First-principles data

Formula & Space group & System & Theory & Remark & Result \\
\hline
indium gallium zinc oxide InGaZnO$_{4}$ & P2/m & interstitial F paired with Ga-site Si ($\mathrm{F_{i}}$–$\mathrm{Si_{Ga}}$), Ga and Zn ordered in rows, charge +1, spin 1/2, about C1 symmetry, nucleus: In with 6 O at 2.15 to 2.25 Å, 4.93 Å from the atom with the most spin & r2SCAN on HSE06 geometries & a lower, rearranged state exists & quadrupolar coupling constant C$_{Q}$ of ¹¹⁵In 185 MHz; Voronoi spin population of the atom -0.001 electrons \\
c-In$_{2}$O$_{3}$ & - & vacancy on the In sublattice paired with In-site Mg (VIn–MgIn), charge -1, spin 1/2, on the In site with 6 O at a mean 2.18 Å and the In site with 6 O at a mean 2.19 Å, about C1 symmetry, nucleus: In with 6 O at 2.14 to 2.42 Å, 3.28 Å from the atom with the most spin & hybrid DFT (HSE06) & - & quadrupolar coupling constant C$_{Q}$ of ¹¹⁵In 207 MHz; quadrupolar asymmetry parameter η$_{Q}$ 0.42; Voronoi spin population of the atom -0.001 electrons; s-orbital spin population in the atom's PAW sphere -0.001 electrons; p-orbital spin population in the atom's PAW sphere -0.001 electrons; N$_{d}$↑ − N$_{d}$↓ in the atom's PAW sphere 0.001 electrons \\